| Formula | Case | Method | Remark | Result |
|---|---|---|---|---|
| Ru(Me-amd)(CO)2 adsorbed on Ru(10-15) | Me-amd: N,N'-dimethylacetamidinate | r2SCAN+rVV10//rev-vdW-DF2 | the same calculation in rev-vdW-DF2 missed its lab check | ΔE_form, energy zero set by solid Ru and CH4, NH3, H2O and H2 gases 4.62 eV |
| CHCCHCHC/θ-CuAl2(001) (Al-terminated) | - | optB88-vdW//rev-vdW-DF2 | the same calculation in rev-vdW-DF2 missed its lab check | reaction energy of formation from gaseous CH4 and gaseous H2 5.48 eV |
| fluorine substituting for oxygen in amorphous InGaZnO4 | O site with Zn–O = 1.91 Å and In–O = 2.09, 2.18, 2.27 Å before defect formation, E_F = E_CBM, chemical potentials from ½F2 and ½O2 | HISS | a learned potential made the glass; not checked against measurements; one site in one model | formation energy in charge state +1 -0.04 eV; formation energy in charge state -1 0.30 eV |
| adsorbed Ir(cyclo-CH2CHCHCHCHCH) on the (111) facet of iridium | - | RPBE//rev-vdW-DF2 | the same calculation in rev-vdW-DF2 missed its lab check | formation energy with Ir(s), CH4(g) and H2(g) as reference states 7.29 eV |